Simulation summary

At the BEEF-vdW level, a (100)-oriented surface of RaPo3 (P4/mbm) (thickness t = 12.3 Å) (remark: doubtful: it includes the strain energy of another functional's geometry) shows a surface energy of 0.3 J/m2.

According to rVV10, a 2D slab of MoSSe (R3m) (4L) has a hole mass (harmonic mean over directions) of 0.754 m_e.